First-principles data

With transition-state theory on optB88-vdW//r²SCAN+rVV10, we obtain for the reaction O-H* + SiMe2(tBu)(NMe2) → O-SiMe2(tBu)* + HNMe2 (SiMe2(tBu)(NMe2) = (tert-butyl)(dimethylamino)dimethylsilane) on amorphous HfO2 with 6.7 OH per nm² (1.19 nm² cell, gas at 10 Pa) (remark: r2SCAN+rVV10 missed its lab check on sticking probabilities; one patch of a glass that a learned potential made) a Arrhenius activation energy of the reaction from the adsorbed state (250 °C) of 1.36 eV, a log10 of the rate constant of the reaction from the adsorbed state in s⁻¹ (250 °C) of -2.0, a log10 of the reverse rate constant in s⁻¹ (250 °C) of -4.7 and a log10 of the reaction probability per collision (250 °C) of -10.2. Calculations on the reaction SiH3CH3(g) → SiH3* + CH3* (dissociative adsorption) at two neighbouring top atoms (bare Si and bare Si) on otherwise H-passivated Si(111) surface (cell cross-section 1.15 nm² parallel to the surface) with transition-state theory on HSE06-D3(BJ)//r²SCAN+rVV10 (remark: r2SCAN+rVV10 missed its lab check on barriers) yield a log10 of the rate of crossing the barrier in s⁻¹ (from the gas at 1 Torr, per free site, 400 °C) of -2.3, a log10 of the rate of crossing the barrier in s⁻¹ (from the gas at 1 Torr, per free site, 600 °C) of -1.3, a log10 of the rate of crossing the barrier in s⁻¹ (from the gas at 1 Torr, per free site, 800 °C) of -0.6, a log10 of the rate of crossing the barrier in s⁻¹ (from the gas at 1 Torr, per free site, 1000 °C) of -0.1, a log10 of the rate constant of crossing the barrier in s⁻¹ (from the adsorbed state, 400 °C) of 5.0 and a log10 of the rate constant of crossing the barrier in s⁻¹ (from the adsorbed state, 600 °C) of 6.5. Calculations on an Al atom (in C4H10AlO; bonded to O and C, and to 2 Ru of the surface) of reacted AlMe2(OiPr) (split into C4H10AlO (on Al and Ru) and CH3 (on Ru)) on bare RuAl(110) (coverage 1.00 per nm²) with PBEsol ΔSCF on r²SCAN+rVV10 geometries (remark: its lab check passed, but had no case like this; its calibration, in a metal, may not carry over; other products may be lower) yield a core-level Al 2p3/2 binding energy (from the Fermi level, calibrated to one measured line) of 72.43 eV. With HSE06 ΔSCF on r²SCAN geometries, we obtain for a F interstitial defect adjacent to a F interstitial defect in hexagonal gallium nitride (charge -2, atom: N with 4 Ga at 1.87 to 2.05 Å, 2.5 Å from the defect) (remark: such values missed their lab check) a core-level N 1s binding-energy shift (relative to the perfect crystal) of -2.36 eV. Calculations on monoclinic (P21/c) Hf0.5Zr0.5O2 with Ge on 6.25% of the cation sites (clamped to the polar phase's (001) plane at -2% biaxial strain, in its own lowest orientation, one quasi-random Hf15Zr15Ge2O64 cell) with r²SCAN (remark: not checked against measurements) yield a shortest edge of the pseudocubic cell of 4.928 Å, a middle edge of the pseudocubic cell of 5.196 Å and a longest edge of the pseudocubic cell of 5.366 Å. With scalar-relativistic PBE0, we obtain for an isolated pair of neutral Zn and Ba atoms (lowest electronic state found, relative to the separate atoms) (remark: not checked against measurements) an interaction energy (0.7 Å apart) of 773.9 eV, an interaction energy (0.8 Å apart) of 464.3 eV, an interaction energy (0.9 Å apart) of 281.3 eV, an interaction energy (1 Å apart) of 175.7 eV, an interaction energy (1.1 Å apart) of 113.8 eV and an interaction energy (1.2 Å apart) of 75.90 eV. Calculations on an isolated pair of neutral Sn and La atoms (lowest electronic state found, relative to the separate atoms) with scalar-relativistic PBE0 (remark: not checked against measurements) yield an interaction energy (2.4 Å apart) of -1.268 eV and an interaction energy (2.6 Å apart) of -2.007 eV. With transition-state theory on rev-vdW-DF2//r²SCAN+rVV10, we obtain for the reaction Ru(EtCp)2 → C14H17Ru* + H* (by C-H scission; Ru(EtCp)2 = bis(ethylcyclopentadienyl)ruthenium) at a full inhibitor layer of N,N-dimethylaniline (bound by PhNMe2 → C8H10N* + ½ H2; 1.9 per nm²), less one molecule per cell, on clean Ru(0001) (A = 1.57 nm², P = 10 Pa) (remark: not checked against measurements; from a constrained structure, not a true saddle; with estimated vibrations) a log10 of the reverse rate constant in s⁻¹ (250 °C) of 6.8 and a log10 of the reaction probability per collision (250 °C) of 0.0. With r²SCAN, we obtain for an O atom (bonded to 3 In and 2 Zn; to 3 In and 1 Zn without the defect; 2.42 Å from the defect) at an O vacancy holding one H (charge +1; as H on metal; the missing O was bonded to 2 In and 2 Zn; nearest metals Zn at 2.0 Å, In at 2.3 Å, Zn at 2.4 Å, In at 2.5 Å and Zn at 2.9 Å) in amorphous indium gallium zinc oxide with an atomic ratio of In:Ga:Zn = 5:1:6 (remark: not checked against measurements; a learned potential made the glass; without the cell's charged background, about 0.2 eV higher per unit of positive charge; with the core hole its sign may differ) an initial-state O 1s binding-energy shift (relative to its element's mean in the defect-free film) of -0.01 eV and an initial-state O 1s binding-energy shift (relative to the same atom without the defect) of 0.47 eV. Calculations on an In atom (bonded to 5 O; 3.82 Å from the defect) at interstitial H (charge -1; as H on metal; nearest metals Zn at 1.6 Å, Zn at 1.8 Å, In at 2.7 Å, In at 2.7 Å and Zn at 3.2 Å) in amorphous InGaZnO4 with r²SCAN (remark: not checked against measurements; a learned potential made the glass; usually not the lowest form at this charge; includes a lasting rearrangement of the glass; without the cell's charged background, about 0.2 eV higher per unit of positive charge; with the core hole its sign may differ) yield an initial-state In 1s binding-energy shift (relative to its element's mean in the defect-free film) of 0.34 eV and an initial-state In 1s binding-energy shift (relative to the same atom without the defect) of 0.04 eV. Calculations on an O atom (bonded to 3 In and 1 Zn; 3.79 Å from the defect) at interstitial H (charge +1; as a hydroxyl; nearest metals In at 2.6 Å, In at 2.7 Å, In at 2.8 Å, Ga at 3.0 Å and In at 3.2 Å) in amorphous indium gallium zinc oxide with an atomic ratio of In:Ga:Zn = 10:1:1 with r²SCAN (remark: not checked against measurements; a learned potential made the glass; without the cell's charged background, about 0.2 eV higher per unit of positive charge; with the core hole its sign may differ) yield an initial-state O 1s binding-energy shift (relative to its element's mean in the defect-free film) of -0.04 eV and an initial-state O 1s binding-energy shift (relative to the same atom without the defect) of 0.01 eV. Calculations on one impact of a neutral 5 eV H atom on clean Cu(111) (incident along the normal, on a line that passes 0.71 Å from Cu at the top and 1.90 Å from Cu at the top, slab at 0 K, at the moment of the greatest force on the projectile) with PBEsol on r²SCAN geometries (remark: not checked against measurements; one trajectory, not a mean; leaves out the loss to the electrons, which may be larger) yield a potential energy (relative to the slab at rest and the projectile far away) of 1.51 eV.